Simulation summary

Ba3Mg4Zn2Sb6 [P31m] (-2.4% uniaxial strain along [11-20], other dimensions held) was studied in HSE06, where its average electron effective mass equals 0.30 m0.

HfTiCl6 [Fm-3m, no. 225] was studied in r²SCAN, where its elastic stiffness c44 equals 14.25 GPa, its maximum site-projected spin moment equals 1.509 Bohr magnetons and its longitudinal sound speed in the polycrystalline material equals 4.977 km/s.